Simulation summary

low-density a-InGaZnO4 (ρ = 5.24 g/cm³), Ga atom (bonded to 4 O at 1.79 to 1.86 Å), defect-free, quenched sample 6; LAK on r2SCAN geometries (remark: such values missed their lab check; a learned potential made the glass); quadrupole coupling C_Q of ⁷¹Ga 13.6 MHz